{"compound": "SiC: 4H-SiC with 2 C, 1 F and 1 N added, in charge state +1, structure e8382b", "method": "PBEsol", "energy from the start [eV]": -0.87}
{"compound": "AgCuZnBr4", "space_group": "I-4", "system": "(001) surface", "method": "the study of adsorption in HSE06+D4 (starting from r²SCAN's structures)", "adsorption energy of CO by HSE06+D4 [eV]": -0.72}